- HfZrN [Pmn21], (100) surface, 6.6 Å film: PET-OMAD-S (machine-learned potential) specific surface energy 2.26 J/m²
- Y$_3$Sc$_2$Al$_2$N$_7$ [R3m], O$_\text{N}$ (site 2 of 7), 1 in 21: PBEsol (remark: doubtful: it includes the strain energy of another functional's geometry) energy of substitution -2.76 eV